crystal	space group	case	theory	remark	result
HfTi2VO8	Cmmm, no. 65	-	DFT (PBEsol)	doubtful: the average over energy may be far from the value at the Fermi level itself, and can even change the other way	density of electronic states g(E) within roughly 0.4 eV on either side of the Fermi level 0.275 states/eV per atom
B1 VC	-	-	r2SCAN meta-GGA	-	density of electronic states g(E) within roughly 0.4 eV on either side of the Fermi level 0.544 states/eV per atom
Sn3Si7	R3m, no. 160	-	rVV10	-	density of electronic states g(E) within roughly 0.4 eV on either side of the Fermi level 0.075 states/eV per atom
Hf2Zr3VN6	C2, no. 5	point defect v_Zr× (site 1 of 3), 36-atom cell	r2SCAN meta-GGA	-	density of electronic states g(E) within roughly 0.4 eV on either side of the Fermi level 0.278 states/eV per atom; spin polarisation of the electronic states near the Fermi level 13.62 %; net spin magnetic moment per cell 4.748 Bohr magnetons; maximum site-projected spin moment 1.608 Bohr magnetons
Ti5Ga3	P6_3/mcm, no. 193	point defect Zn_Ga, 8.33% Zn	DFT (PBE)	-	density of electronic states g(E) within roughly 0.4 eV on either side of the Fermi level 1.013 states/eV per atom
Hf5CN4	I4/m, no. 87	point defect N_i×, 30-atom cell	DFT (PBE)	-	density of electronic states g(E) within roughly 0.4 eV on either side of the Fermi level 0.222 states/eV per atom
cubic perovskite BaMoO3	Pm-3m, no. 221	point defect V_Mo×, 40-atom cell	DFT (PBEsol)	-	density of electronic states g(E) within roughly 0.4 eV on either side of the Fermi level 0.350 states/eV per atom
Ba5Al9	R-3m	-	DFT (PBE)	-	density of electronic states g(E) within roughly 0.4 eV on either side of the Fermi level 0.503 states/eV per atom
γ''-FeN	-	point defect Co_Fe, 1 in 16	DFT (PBEsol)	doubtful	density of electronic states g(E) within roughly 0.4 eV on either side of the Fermi level 0.634 states/eV per atom
YRu3B2	P6/mmm, no. 191	-	DFT (PBEsol)	-	density of electronic states g(E) within roughly 0.4 eV on either side of the Fermi level 0.647 states/eV per atom
Ta2Se3S	P3m1	neutral Ta vacancy (next to 6 Se), 24-atom cell	PBE+D3(BJ)	-	density of electronic states g(E) within roughly 0.4 eV on either side of the Fermi level 0.514 states/eV per atom
C15 HfFe2	Fd-3m, no. 227	-	DFT (PBE)	-	density of electronic states g(E) within roughly 0.4 eV on either side of the Fermi level 0.807 states/eV per atom; spin polarisation of the electronic states near the Fermi level -9.17 %; maximum site-projected spin moment 1.877 Bohr magnetons
BaRu2P2	I4/mmm, no. 139	-	r2SCAN meta-GGA	-	density of electronic states g(E) within roughly 0.4 eV on either side of the Fermi level 0.312 states/eV per atom
SnSi3Ge4	P3m1	Al substituting for Sn, 1 in 4	DFT (PBE)	-	density of electronic states g(E) within roughly 0.4 eV on either side of the Fermi level 0.084 states/eV per atom
Ni2TlS2	I4/mmm, no. 139	-	DFT (PBEsol)	-	density of electronic states g(E) within roughly 0.4 eV on either side of the Fermi level 0.915 states/eV per atom
SrEuSi3Ge	Imm2, no. 44	-	DFT (PBEsol)	-	density of electronic states g(E) within roughly 0.4 eV on either side of the Fermi level 1.083 states/eV per atom; spin polarisation of the electronic states near the Fermi level 74.17 %; maximum site-projected spin moment 6.488 Bohr magnetons; SrEuGe4–SrEuSi4 mixing energy (I-4m2 endmembers as reference) 12.49 meV atom⁻¹